Calculations on InTi4GeC2 (space group P-6m2, No. 187) with DFT-PBEsol yield a single-crystal elastic constant C33 of 286.9 GPa, a single-crystal elastic constant C44 of 110.2 GPa, a Hill-averaged Poisson ratio of 0.206, a polycrystalline longitudinal sound velocity of 7.048 km/s, a vt (polycrystal) of 4.287 km/s and a Debye temperature (elastic) of 587.2 K.

With DFT-PBEsol, we obtain for the (010) surface plane of lapieite (NiCuSbS3) (thickness t = 11.1 Å) an E_vac − E_CBM of 5.1 eV.

Calculations on the point defect Sb_{In}^0 in Al3InAs2Sb2 (space group R3m, No. 160) (32 atoms per supercell) with r²SCAN+rVV10 yield a total magnetization of the cell of 0.074 μ_B and a maximum local spin moment of 0.020 μ_B.

Calculations on the point defect Mn_{Mg} in AlZr6Mg (space group P4/mmm, No. 123) (substituted fraction x = 1/4) with BEEF-vdW yield a density of states within about 0.4 eV of the Fermi energy of 1.029 states/eV per atom, an electron spin polarization in an energy window around EF of -0.44 % and a maximum local spin moment of 3.722 μ_B.